Compound	Symmetry	Case	Theory	Remark	Result
the gas-phase addition Ta((CH3)3CN)(N(CH3)2)3 + BCl3 → Ta(BCl2NC(CH3)3)(N(CH3)2)3Cl	-	-	ωB97X-D3(BJ)	-	Ta Hirshfeld charge (first reactant) 0.67 e; length of the reacting B–Cl bond in the second reactant 1.74 Å; Mayer bond order (MBO) of the reactive B–Cl bond in the second reactant 1.33; B Hirshfeld charge (reactant 2) 0.16 e
zincblende GaAs	F$\bar{4}$3m, No. 216	Pd-on-Ga substitution, charge 0, spin 3/2, about Td symmetry, nucleus: Ga with 4 As at 2.45 Å, 6.94 Å from the atom with the most spin, mean of 12 alike	hybrid DFT (HSE06)	the ground state is unsure	spin density integrated over the atom's Voronoi cell -0.001 electrons; p-projected spin magnetization within the atom's PAW sphere -0.001 electrons
NO adsorbed on bare GaN(10-10)	-	coverage 1.01 per nm², intact	rev-vdW-DF2//r2SCAN+rVV10	not checked against measurements	E$_{ad}$ (negative values indicate attraction to the surface) -0.91 eV
ZrSi$_{2}$	Cmcm, No. 63	vacancy-mediated migration of La, replacing Si, paired with a vacancy on the Si sublattice, axis lengths c < a < b	DFT (r2SCAN)	-	net atomic charge of La from Bader analysis, lowest-energy state 0.94 e; La magnetic moment in the lowest-energy configuration 0 Bohr magnetons; ΔV$_{rel}$ (ground state) 12.6 Å3; nearest lanthanum-zirconium separation in the lowest-energy state 2.82 Å; nearest lanthanum-silicon separation in the lowest-energy state 2.99 Å
dissociation of adsorbed HCN into adsorbed CH and N on N-precovered Ir(111) (3.9 N atoms per nm²)	-	A = 1.03 nm²	rev-vdW-DF2	this method missed its lab check on clean surfaces' barriers; the barrier may be too high, as the path starts above the reactants' lowest state; the layer rearranges into a higher form than its reference, and a lower one may exist	activation energy (E$_{a}$) relative to the adsorbed reactant state 1.31 eV; activation barrier for the back reaction starting from separately adsorbed products 1.60 eV; transition-state destabilization relative to the clean surface, both energies referenced to the gas (positive = less stable) 0.81 eV
hydroxylated monoclinic ZrO2(-111), with 2.3 terminal OH, 2.3 bridging OH and 2.3 H2O per nm²	-	reaction O-H* + Si2Cl6 → O-Si(SiCl3)Cl2* + HCl (first ligand exchange; SiCl3 = trichlorosilyl), 1.33 nm² cell	HSE06-D3(BJ)//r2SCAN+rVV10	r2SCAN+rVV10 missed its lab check on barriers; a higher saddle may lie on the way; other bonds change too; the saddle covers only a later part of the step	activation barrier from the start of the path 0.37 eV; relative energy of the TS (separated reactants = 0) -1.44 eV; overall E$_{a}$ (max. rise from any state to a later state, incl. desorption) 0.85 eV
In occupying one Al site near the interface between (001)-oriented bixbyite In$_{2}$O$_{3}$ and an amorphous Al$_{2}$O$_{3}$ overlayer	-	0.9 Å into the amorphous Al2O3 from interface 1, at a site bonded to 4 O, Fermi level at the VBM of bixbyite In2O3, against tetragonal In and fcc Al	DFT (r2SCAN)	one site in one model; not checked against measurements	E^f (q = 0) 4.50 eV
amorphous Si2N2O with 1.7 NH2, 3.4 OH and 3.4 NH per nm²	-	etch step (*N)(*O)2Si(NH2) + H2O(g) → (*O)2Si(NH2)(OH) + *NH (H2O breaking the Si-N back bond), at the Si that starts bonded to O at 1.63, O at 1.64, N at 1.71 and N at 1.72 Å, whose 1.72 Å bond breaks, 1.18 nm² cell	transition-state theory on RPBE//r2SCAN+rVV10	r2SCAN+rVV10 missed its lab check on barriers; a higher saddle may lie on the way; its edge-sharing tetrahedra may be unusually reactive; one patch of a glass that a learned potential made; one site of one small amorphous model; the surface is metastable, as it has a lower form	log10 of the reaction rate per free site in s⁻¹ from the gas phase at 1 Torr and 250 °C -9.8; log10 of the reaction rate per free site in s⁻¹ from the gas phase at 1 Torr and 600 °C -5.1; log10(k/s⁻¹) for barrier crossing from the adsorbed state at 25 °C -11.1; log10(k/s⁻¹) for barrier crossing from the adsorbed state at 250 °C -1.0